Simulation summary

At the GGA-PBEsol level, Ga2PN (space group P4/mmm) (remark: doubtful: the cell and its end members may not have kept one structure) shows a mixing energy relative to GaN and GaP in the Fm3̄m structure of 399.4 meV/atom.